Simulation summary

Calculations on an N dangling bond (backed by two Si) with added H near the interface of nitrided SiO2 on Si0.75Ge0.25(110) strained to Si (z = 0.2 Å into Si0.75Ge0.25, with z = 0 at interface 2) with HSE (remark: one site in one model; shallow levels aren't counted; a lower structure may be missing) yield a stable charge across the gap of Si0.75Ge0.25 of 0.00 e.